Computed values

Compound & Symmetry & System & Method & Remark & Result \\
\hline
K$_{6}$CuSi$_{2}$O$_{8}$ & P$\bar{1}$ & oxygen-site sulfur (site 3 of 4), with 6.25% sulfur & DFT-r2SCAN & - & calculated gap between filled and empty levels 1.114 eV \\
Sn$_{3}$Ge$_{4}$SeTe$_{6}$ & Cm & neutral selenium antisite on the tellurium site (site 6 of 6), 42 atoms per supercell & vdW-DF-cx & - & calculated gap between filled and empty levels 0.147 eV \\
InSbSe$_{3}$ & - & indium-site titanium in a sheet, 1 of 4 replaced & EV93 & doubtful: the moment doesn't fit the electron count, so bands are partly filled on this k-mesh & calculated gap between filled and empty levels 0.000 eV \\
stannite-type CZGeSe & - & - & HSE03 & - & calculated gap between filled and empty levels 0.694 eV \\
MgRhF6 & R-3 & Bi substituting for Rh, 1 in 4 & DFT-HSE06 & doubtful & calculated gap between filled and empty levels 1.429 eV; net spin moment of the cell 2 μB \\
ordered Sc$_{0.2}$Al$_{0.8}$N & I$\bar{4}$m2 & scandium-site erbium, 1 of 5 replaced & MS0 & - & calculated gap between filled and empty levels 2.753 eV \\
Pb$_{2}$SnS$_{2}$Se & Pm & - & DFT-PBEsol & - & calculated gap between filled and empty levels 0.031 eV \\
CoP$_{2}$O$_{7}$ & C2 & - & BEEF-vdW & doubtful: the moment doesn't fit the electron count, so bands are partly filled on this k-mesh & calculated gap between filled and empty levels 0.000 eV \\
TiSn2Pt2Se10 & P3m1 & - & HISS & - & calculated gap between filled and empty levels 0.178 eV \\
FeSi$_{2}$ (iron disilicide) & Cmce & iron-site bromine (site 1 of 2), with 12.5% bromine & DFT-HSE06 & doubtful: the cell isn't fully relaxed & calculated gap between filled and empty levels 0.000 eV \\
Hg$_{2}$Zn$_{6}$Se$_{5}$STe$_{2}$ & P1 & dopants on nearby sites & DFT-PBEsol & - & calculated gap between filled and empty levels 0.169 eV \\
Li$_{4}$Ca$_{2}$MgSi$_{2}$N$_{6}$ & C2/m & lithium-site lead, 1 of 12 replaced & DFT-r2SCAN & - & calculated gap between filled and empty levels 0.690 eV \\
InGa$_{4}$As$_{2}$Sb$_{3}$ & Cm & neutral arsenic antisite on the gallium site (next to 1 As and 3 Sb), 30 atoms per supercell & DFT-HSE06 & - & calculated gap between filled and empty levels 0.178 eV \\
hafnium rhodium boride HfRh$_{3}$B & Pm$\bar{3}$m & neutral vacancy on the hafnium sublattice, 35 atoms per supercell & sX-LDA & doubtful: the moment doesn't fit the electron count, so bands are partly filled on this k-mesh & calculated gap between filled and empty levels 0.000 eV; net spin moment of the cell 4.249 μB; largest spin moment on one atom 0.362 μB \\
SnSi6 & C2/m & neutral H interstitial, 42-atom cell & DFT-r2SCAN & - & calculated gap between filled and empty levels 0.000 eV \\
BaCrS2 & P4/nmm & Cu substituting for Cr, 1 in 8 & DFT-PBEsol & - & calculated gap between filled and empty levels 0.000 eV \\
Pt$_{3}$SnSeS$_{7}$ & Cm & platinum-site gold (site 3 of 3), with 16.7% gold & DFT-PBEsol & - & calculated gap between filled and empty levels 0.000 eV \\
indium tin sulfide In$_{2}$SnS & I$\bar{4}$2d & - & DFT-PBEsol & - & calculated gap between filled and empty levels 0.000 eV \\
vanadium cobalt selenide VCo$_{3}$Se$_{4}$ & P$\bar{4}$3m & selenium-site arsenic, with 12.5% arsenic & DFT-PBEsol & - & calculated gap between filled and empty levels 0.000 eV \\
Al2BiSbO8 & Cmmm & - & PBE0-1/3 & - & calculated gap between filled and empty levels 3.667 eV \\
ordered Sn$_{0.2}$Si$_{0.8}$ & Imm2 & tin-site lead, 1 of 10 replaced & DFT-r2SCAN & - & calculated gap between filled and empty levels 0.186 eV \\
AsTe & P$\bar{3}$m1 & - & vdW-DF2 & - & calculated gap between filled and empty levels 0.000 eV \\
CdZn$_{3}$S$_{2}$Se$_{2}$ & Cm & cadmium-site copper, 1 of 4 replaced & DFT-HSE06 & doubtful: a missing or small moment may come from starting with too little spin, or none & calculated gap between filled and empty levels 0.000 eV \\
barium lanthanum ruthenium oxide BaLa$_{2}$RuO$_{6}$ & R$\bar{3}$ & - & HISS & - & calculated gap between filled and empty levels 3.235 eV; largest spin moment on one atom 1.477 μB \\